Simulation summary

iron monoaluminide (Pm-3m, No. 221) (+1% uniaxial deformation along [110]) was studied in SevenNet-l3i5 (machine-learned potential), where its energy relative to the unstrained structure equals 1.008 meV per atom and its uniaxial stress σ (positive in tension) equals 2.718 GPa.

GaAl4N2P3 (R3m, No. 160) ((10-10) plane strained biaxially by -0.8%) was studied in PET-MAD-S 1.6 (machine-learned potential), where its energy relative to the unstrained structure equals 1.511 meV per atom and its average in-plane stress (tensile positive) equals -1.864 GPa.

SrPtGe3 (I4mm) (-4.5% biaxial strain in the (001) plane) was studied in PET-OMat-S (machine-learned potential), where its energy relative to the unstrained structure equals 31.78 meV per atom and its average in-plane stress (tensile positive) equals -5.448 GPa.

Within PBEsol, Sr4NbSb3O14 (Cm, No. 8) (+2% equibiaxial strain in (001), other strain components zero) is found to have an energy relative to the unstrained structure of 10.12 meV per atom and an average in-plane stress (tensile positive) of 5.883 GPa.

Within CHGNet 0.3.0+D3(BJ) (machine-learned potential), beryllium telluride (F-43m, No. 216) ((111) plane strained biaxially by +1.6%) is found to have an energy relative to the unstrained structure of 4.990 meV per atom and an average in-plane stress (tensile positive) of 2.141 GPa.

Within r2SCAN, lanthanum stannate (Fd-3m, No. 227) (-1.5% uniaxial deformation along [110]) is found to have an energy relative to the unstrained structure of 2.403 meV per atom and a uniaxial stress σ (positive in tension) of -3.490 GPa.

Within SevenNet-l3i5 (machine-learned potential), AgCu4CoSn2 (Pmm2, No. 25) ((010) plane strained biaxially by -1%) is found to have an energy relative to the unstrained structure of 1.164 meV per atom and an average in-plane stress (tensile positive) of -1.251 GPa.

Within PET-OMat-S (machine-learned potential), CoNiAl3 (Imm2, No. 44) ((100) plane strained biaxially by -0.5%) is found to have an energy relative to the unstrained structure of 0.465 meV per atom and an average in-plane stress (tensile positive) of -1.149 GPa.

Pb4SnS3Se2 (I4/mmm, No. 139) (under uniaxial strain of +2% in the [110] direction, other dimensions fixed) was studied in r2SCAN, where its energy relative to the unstrained structure equals 4.115 meV per atom and its uniaxial stress σ (positive in tension) equals 2.362 GPa.

Within rigid-ion Morse (force field), LN-type zinc metastannate ((11-20) plane strained biaxially by +0.75%) is found to have an energy relative to the unstrained structure of 1.296 meV per atom and an average in-plane stress (tensile positive) of 2.457 GPa.

Pd4Ag (R-3m, No. 166) (-1% uniaxial deformation along [11-20]) was studied in r2SCAN, where its energy relative to the unstrained structure equals 0.678 meV per atom and its uniaxial stress σ (positive in tension) equals -1.512 GPa.

LaCe2Sn3Bi6 (C2/m) (+1% uniaxial strain along [010]) was studied in MACE-MPA-0 (machine-learned potential), where its energy relative to the unstrained structure equals 0.155 meV per atom and its uniaxial stress σ (positive in tension) equals 0.162 GPa.

Within MACE-MPA-0 (machine-learned potential), RhPt8 (I4/mmm, No. 139) (-0.75% uniaxial deformation along [001]) is found to have an energy relative to the unstrained structure of 0.303 meV per atom and a uniaxial stress σ (positive in tension) of -0.826 GPa.

Within PET-OMat-S (machine-learned potential), LiLuO2 (I41/amd, No. 141) ((110) plane strained biaxially by +0.75%) is found to have an energy relative to the unstrained structure of 0.871 meV per atom and an average in-plane stress (tensile positive) of 1.576 GPa.

Within MACE-MPA-0 (machine-learned potential), Y12AlSn3 (P4/mmm, No. 123) (shear strain of +3.38% between the [110] and [001] directions) is found to have an energy relative to the unstrained structure of 3.894 meV per atom and a shear stress τ of 1.297 GPa.

tetragonal palladium sulfide (+1.2% uniaxial deformation along [100]) was studied in BEEF-vdW, where its energy relative to the unstrained structure equals 0.684 meV per atom and its uniaxial stress σ (positive in tension) equals 1.077 GPa.